Calculated properties

| crystal | space group | lab value | functional | energy of formation [eV per atom] |
|---|---|---|---|---|
| TlCuSe | P4/nmm | formation enthalpy -81.37 kJ/mol (298 K, EMF) | LDA | -0.18 |